DFT results

Within r2SCAN with HSE06 band edges, a scandium-on-nickel antisite (ScNi) in cubic Ni2Sc2O7 in Fd-3m (remark: further charges may be stable) is found to have a number of unpaired electrons in the 0 charge state of 1 and a number of unpaired electrons in the -1 charge state of 0.00.

Within PBE0, oxygen-site fluorine next to oxygen-site nitrogen (FO–NO) in cubic scandium(III) oxide (remark: the host may rearrange around F_O–N_O(+5)) is found to have a binding energy E_b (positive = bound) for (F(O)-N(O))^5+ formed from F(O)^+ + N(O)^4+ of -0.98 eV.

Germanium-site silicon (SiGe) in rhombohedral Al6Ge5 in R-3c (site 18e at 0.35 0 0.25, in the growth that favours it most) was studied in r2SCAN with HSE06 band edges, where its E_form at the VBM (q = 0) equals 0.22 eV.

Tellurium-site antimony (SbTe) in hexagonal Ba3Te2O9 in P63/mmc (in the growth that favours it most) was studied in r2SCAN with HSE06 band edges (remark: further charges may be stable), where its E_form at the VBM (q = +1) equals 1.90 eV, its E_form at the VBM (q = 0) equals 1.81 eV and its E_form at the VBM (q = -1) equals 3.13 eV.

the (1 1 0) orthorhombic Sr2PdO3 surface in Immm (top layer O, then Sr2PdO2) was studied in r²SCAN, where its work function φ equals 4.93 eV.

the (0 1 1) orthorhombic CsTmSiS4 surface in P212121 (top layer S (out of 3 S), then half a layer of Tm, S, Si, 2 S (out of 3 S) and Cs, from the bulk band edges) was studied in r2SCAN+rVV10 (remark: 4f levels left out), where its electron affinity equals 2.71 eV.

Aluminum-site hafnium next to aluminum-site zinc (HfAl–ZnAl) in wurtzite aluminium nitride was studied in PBE0, where its binding energy E_b (positive = bound) for (Hf(Al)-Zn(Al))^+ formed from Hf(Al)^+ + Zn(Al)^0 equals 0.16 eV, its binding energy E_b (positive = bound) for (Hf(Al)-Zn(Al))^0 formed from Hf(Al)^+ + Zn(Al)^- equals 0.65 eV and its binding energy E_b (positive = bound) for (Hf(Al)-Zn(Al))^- formed from Hf(Al)^0 + Zn(Al)^- equals 0.21 eV.

Within r2SCAN+rVV10, rhombohedral Bi3InTe6 in R3m is found to have an E_f of -0.29 eV per atom.

the (0001) hexagonal PrCuIn surface in P-62m (top layer Pr3Cu, then Cu2In3) was studied in r²SCAN, where its work function φ equals 2.78 eV.

Within r2SCAN with HSE06 band edges, rhombohedral barium fluorogermanate (BaGeF6) in R-3m (remark: only lower bounds) is found to have a p-type limit of E_F − E_V of 0.11 eV.

The (01-12) surface of α-sodium hexafluoroarsenate(V) (top layer F, then 2 F, from the bulk band edges) was studied in HSE06, where its electron affinity equals 3.40 eV.

Within PBE0, silicon-site boron next to hydrogen at an interstitial site (B(Si)–H(i)) in sinoite (disilicon dinitride oxide) is found to have a donor level (0/+) above E_v of 0.52 eV.

The tellurium vacancy (VTe) in cubic ordered Mg0.75Hg0.25Te in P-43m (in the growth that favours it most) was studied in r2SCAN+rVV10 with HSE06 band edges (remark: further charges may be stable), where its energy of defect formation with the Fermi level at the gap centre equals 2.32 eV.

The (001) surface of K2(OH)Br in P21/m (ending in K over Br) was studied in r²SCAN, where its direction-averaged surface stress (tensile positive) equals 0.2 N/m.

Within r²SCAN, a dilute Ba dopant in orthorhombic YNi2Si in Pnma (remark: it replaces Y; with a chemical potential of -0.67 eV for the replaced atom) is found to have a heat of solution with respect to the pure elemental solute of 2.05 eV.

Within r²SCAN, monoclinic gadolinium titanate (Gd2Ti2O7) in C2/m is found to have an energy above the convex hull of 44 meV per atom, a cohesive energy (E_coh) of 6.94 eV per atom and a density of 5.19 g/cm³. Experiment gives Gd2Ti2O7 (Fd-3m) a density of 6660 kg/m³.

monoclinic MnP5O15 in P21/m was studied in HSE06, where its calculated electronic band gap of a single layer equals 2.46 eV.

Within r²SCAN, interstitial C next to interstitial O in 4H-SiC in P63mc is found to have a double donor level (+/2+) above E_v of 0.77 eV, a donor level (0/+) above E_v of 1.63 eV, an acceptor ionization energy (-/0) of 2.24 eV and a double acceptor level (2-/-) above E_v of 2.64 eV.

the (1 1 0) zinc-blende manganese(II) selenide surface in F-43m (top layer MnSe, then MnSe, from the bulk band edges) was studied in HSE06, where its IP equals 6.69 eV.

Within r2SCAN with HSE06 band edges, the arsenic vacancy (VAs) in monoclinic BeSiAsP in Cc is found to have an emission FWHM at room temperature for electron capture in charge state +1 of 0.28 eV.

the (1 1 0) orthorhombic Ti3Sn7O20 surface in Cmmm (top layer 5 O, then Ti2Sn3, from the bulk band edges) was studied in r²SCAN, where its IP equals 8.03 eV.

The zinc self-interstitial (Zn(i)) in ilmenite-type zinc metagermanate was studied in HSE06 (remark: further charges may be stable), where its double donor level (+/2+) above E_v equals 4.35 eV, its double donor level (+/2+) below E_c equals 0.07 eV, its donor level (0/+) above E_v equals 4.40 eV and its donor ionization energy (0/+) equals 0.02 eV.

La2SnBr8 in C2/m was studied in HSE06, where its calculated electronic band gap of a single layer equals 3.43 eV.

The neutral strontium vacancy (VSr) in triclinic SrMo2O5(SeO3)2 in P-1 (Sr-rich) was studied in r2SCAN+rVV10, where its unrelaxed E_form equals 12.56 eV and its change in total magnetic moment equals 0.0 μB.